First-principles data

optB86b-vdW run on bilayer of ZrSSe (Se-Zr-S from the bottom) on GaSe in AbbA AbC stacking, anion positions in capital letters, lowest plane first, strained to remove the lattice mismatch (remark: not checked against measurements; sensitive to the choice of valence shells) finished: total energy with respect to AbbA BcA stacking = 76.87 meV per unit cell, vertical separation between the closest atomic planes of neighboring layers = 3.714 angstrom